L12 Ni3Pt by PBEsol (remark: doubtful) -> mean carrier speed at the Fermi energy 2.403 10⁵ m/s
ZrMoN2 (#187) by PET-OMAD-S (machine-learned potential) -> enthalpy of formation -1.13 eV/atom